Computed values

* MgZnO2 [I41/amd], at 5 GPa: vdW-DF3-opt1 calculated band-gap energy 2.0 eV; vs experimental value: Mg0.5Zn0.5O (alloy): band gap = 4.5 eV (film)
* MnLaSi₃ [I4mm]: HSE06 hybrid DFT calculated band-gap energy 0.0 eV
* MoHfB₄ [Immm]: DFT-LDA calculated band-gap energy 0.0 eV
* Al₂CuSrSi [C2]: DFT (PBEsol) (remark: doubtful: it relaxed to a cell whose proportions differ from the given one's by over 8%) calculated band-gap energy 0.0 eV
* Al3N2P [P3m1], +1.5% shear strain between [0001] and [11-20]: r2SCAN meta-GGA calculated band-gap energy 0.0 eV
* famatinite (Cu₃SbS₄): rev-vdW-DF2 calculated band-gap energy 0.0 eV; vs experimental value: band gap = 0.74 eV (famatinite, 298 K)
* ilmenite-type ZnGeO₃ [R3̄]: GW (G0W0@r2SCAN) calculated band-gap energy 4.7 eV
* AlNiAgHf [P6₃mc]: HSE06 hybrid DFT calculated band-gap energy 0.0 eV